Computed values

With HSE06, we obtain for Mn2FeNi [Pmm2, #25] (at 6 GPa) a calculated band gap of 0.00 eV.